Simulation summary

At the r²SCAN+rVV10 level, a free-standing Hf<sub>0.5</sub>Zr<sub>0.5</sub>O<sub>2</sub> slab (parent phase: non-polar orthorhombic Pbcn, orientation: (110), cation layers: 4) (indexed using lattice parameters 5.0, 5.7 and 5.2 Å, alternating planes of hafnium and zirconium, uptake of 3 H<sub>2</sub>O per 39 Å² cell on each face) (remark: not checked against measurements; it may have no barrier to the lower form; some molecules are loosely bound and turn easily; sensitive to the arrangement of H; only metastable) shows a mean d(M–O_3c) on the higher-E<sub>vac</sub> face of 2.10 angstrom, an avg. O Bader charge (bound to 3 cations, higher-E<sub>vac</sub> face) of -1.33 e, an avg. bond length of OH bound to 1 cation (higher-E<sub>vac</sub> face) of 2.01 angstrom, a mean QTAIM charge of OH bonded to 1 cation at the surface with the higher vacuum energy level of -0.67 e, a mean bond length of OH with 2 nearest-neighbour cations at the face of higher vacuum energy of 2.15 angstrom and an average partial charge (Bader) on OH attached to 2 cations on the face where the vacuum level is higher of -0.70 e.
At the r²SCAN+rVV10 level, a free-standing (0001) film of 8 cation layers cut from hexagonal (P-3m1) La2O3 (indexed on a 3.9 × 3.9 × 6.1 Å cell, bare) (remark: not checked against measurements) shows a ⟨M–O⟩ bond length of 3-coordinated surface O atoms of 2.35 angstrom and a ⟨q<sub>Bader</sub>⟩ of surface O_3c of -1.37 e.